Calculated properties

crystal & symmetry & system & theory & electron affinity (EA) [eV] \\
\hline
Na$_2$PtC$_2$ (11-20) surface & P-3m1, no. 164 & outermost layer Na$_2$PtC$_2$, subsurface Na$_2$PtC$_2$, from the bulk band edges & HSE06 & 3.5 \\
Au2(SeO3)2(SeO4) & Cmc21 & (010) surface, ending in Au2Se2O4 over Se, from the bulk band edges & r2SCAN+rVV10 & 6.1 \\
SrCu$_2$O$_2$ (100) surface & I4$_1$/amd, no. 141 & outermost layer a half-occupied layer of Cu, subsurface SrCuO$_2$, from the bulk band edges & r2SCAN & 1.6 \\
CaZn2P2 & P-3m1 & (0001) surface, ending in Zn over P, from the bulk band edges & HSE06 & 3.2 \\